Simulation summary

Ti3VRu4 (P4/mmm)
functional: EV93
calculated band gap: 0.00 eV

Ga2CrTeO8 (Cmmm, #65), -2.4% biaxial strain in the (001) plane
functional: PBEsol
calculated band gap: 0.00 eV

GeTiSe3 (R-3), at 4.5 GPa
functional: r2SCAN+D3(BJ)
calculated band gap: 0.00 eV

TiIrO$_4$ (Pmmm)
functional: HSE06
calculated band gap: 0.00 eV

Ruddlesden-Popper Ba$_2$ZrO$_4$ (I4/mmm)
functional: HSE06
calculated band gap: 4.63 eV

AlB$_7$P$_6$As$_2$ (P3m1)
functional: HSEsol
calculated band gap: 0.00 eV

D022 TaPd$_3$, under an applied pressure of 5 GPa
functional: r²SCAN
calculated band gap: 0.00 eV

Rh$_3$Pb$_2$S$_2$ (R$\bar{3}$m)
functional: r²SCAN
calculated band gap: 0.00 eV

RuCo$_2$IrRh$_2$Al$_6$ (Pmm2), ordered Pmm2 structure with 50% unlike-atom pairs
functional: PBEsol
calculated band gap: 0.00 eV

In2Al2P3Sb (R3m)
functional: LDA
calculated band gap: 0.00 eV

BaCuBiS$_3$ (P2$_1$/m)
functional: N12-SX
calculated band gap: 1.89 eV

Ti$_2$Ir$_2$CoCuAl$_2$ (P$\bar{4}$m2), magnetic configuration: parallel
functional: WC
calculated band gap: 0.00 eV